We ran r²SCAN+rVV10 on YPu2Br6 in C2/m, No. 12 and found that its calculated band gap with spin-orbit coupling is 0.00 eV. We ran r2SCAN on Pd8SbAs2 in C2/m, No. 12 and found that its calculated band gap with spin-orbit coupling is 0.00 eV.